Simulation summary

With r²SCAN, we obtain for PtIr2Rh (No. 160) a volume of 14.4 Å³ per atom. With r2SCAN+rVV10, we obtain for Np3ScCs4S8 (No. 166) a volume of 29.1 Å³ per atom. Calculations on Zn4Zr (No. 74) with r²SCAN yield an interband ε2 (0.5 eV) of 56, an interband ε2 (0.75 eV) of 36, an interband ε2 (1 eV) of 33, an interband ε2 (1.25 eV) of 27, an interband ε2 (1.5 eV) of 28 and an interband ε2 (2 eV) of 20. Calculations on Rh4Dy3Ge13 (No. 223) with r²SCAN yield a mean Bader charge (Dy) of 1.63 e, a mean Bader charge (Rh) of -0.85 e and a mean Bader charge (Ge) of -0.11 e. With r2SCAN+rVV10, we obtain for AgAsBr4 (No. 15) a band centre from the valence band top (filled shells, Br 4p) of -2.55 eV. With r2SCAN+rVV10, we obtain for BiSr6Se4 (No. 63) a states at the Fermi level per eV per atom of its element (Sr 4d) of 0.038, a states at the Fermi level per eV per atom of its element (Bi 6s) of 0.001, a states at the Fermi level per eV per atom of its element (Bi 6p) of 0.019 and a states at the Fermi level per eV per atom of its element (Se 4p) of 0.001. With r2SCAN+U+rVV10, we obtain for NiPNO5 (No. 31) a hole mass (along c) of 7.9 m_e and a hole mass (along a) of 27 m_e. With r2SCAN+U, we obtain for Li2Ti2(PO4)3 (Pbcn) an effective density of valence states at 300 K of 4.5e+20 per cm³, a distance to the next valence band of its spin of 0.00 eV and a distance to the valence top of the other spin of 2.73 eV. Calculations on YPm2Li3S6 (No. 12) with r2SCAN shifted to the HSE06 gap yield a refractive index at 589 nm (perpendicular to the ab plane) of 2.38, a refractive index at 589 nm (along a) of 2.50 and a refractive index at 589 nm (along b) of 2.50. With HSE, we obtain for NpCoCd2O6 (No. 14) a theoretical least direct gap of 3.07 eV. With r2SCAN with spin–orbit coupling, we obtain for BaCrP2O8 (No. 147) a magnetic anisotropy constant of -0.25 MJ/m³, a magnetic anisotropy energy of -0.24 meV per magnetic atom and a spin magnetisation of 0.15 T. With r2SCAN+U, we obtain for Np2O4F (No. 12) a sizes of spin moments (with spin-orbit coupling, Np) of 2.15 μB.